Formula & Space group & System & Functional & D(E) averaged from about 0.4 eV below to about 0.4 eV above E$_{F}$ [states/eV per atom] & Maximum local spin moment [μ_B] & Relative energy (reference: run with ferromagnetic initial moments) [meV per Co atom] \\
\hline
orthorhombic Zn$_{2}$Co$_{3}$B$_{2}$ & Cmmm, orthorhombic & spins alternating (100) planes & HSE & 0.207 & 1.829 & 24.61 \\